{"formula": "W7Sb4Se14", "sg": "P-3", "xc": "r2SCAN+D4", "magnetic moment per atom [μB/atom]": 0.0}